First-principles data

* diamond cubic Si (Fd-3m), vanadium in an interstitial position, charge +2, spin 3/2, about Td symmetry, nucleus: Si with 4 Si at 2.34 to 2.42 Å and 1 V at 2.48 Å, 2.48 Å from the atom with the most spin, mean of 4 alike: HSE06 hybrid DFT (remark: the isotropic part lacks core polarization) A_iso(²⁹Si) 16.7 MHz, silicon-29 dipolar hyperfine coupling constant (A∥ − A_iso)/2 0.01 MHz
* β-SiC, O–vacancy complex (O_{C}–Vac_{Si}), 3C polytype, charge +1, spin 3/2, about C3v symmetry, nucleus: Si with 4 C at 1.88 to 1.89 Å, 4.61 Å from the atom with the most spin, mean of 6 alike: HSE06 hybrid DFT (remark: a state with opposed spins is lower; not HSE06's ground state; the isotropic part lacks core polarization) A_iso(²⁹Si) -2.17 MHz, silicon-29 dipolar hyperfine coupling constant (A∥ − A_iso)/2 -0.44 MHz
* α-quartz SiO2, Si-site Al, charge +1, spin 1, about C2 symmetry, nucleus: Si with 4 O at 1.59 to 1.69 Å, 1.69 Å from the atom with the most spin, mean of 2 alike: DD-PBE0 on HSE06 geometries (remark: HSE06, which gave the structure, may spread the hole too far; the isotropic part lacks core polarization) A_iso(²⁹Si) 15.0 MHz, silicon-29 dipolar hyperfine coupling constant (A∥ − A_iso)/2 0.40 MHz
* β-Si3N4, H in an interstitial position, charge 0, spin 1/2, about C3h symmetry, nucleus: Si with 4 N at 1.73 to 1.74 Å, 3.06 Å from the atom with the most spin, mean of 6 alike: PBEsol on HSE06 geometries (remark: this charge is never the stable one; the isotropic part lacks core polarization) A_iso(²⁹Si) -0.33 MHz, silicon-29 dipolar hyperfine coupling constant (A∥ − A_iso)/2 -0.63 MHz